First-principles data

Crystal, Case, Method, Remark, "r_min(Fe–S), charge state q = +2 [Å]"
galena (lead sulphide), interstitial iron, HSE06, this charge state isn't settled, 2.35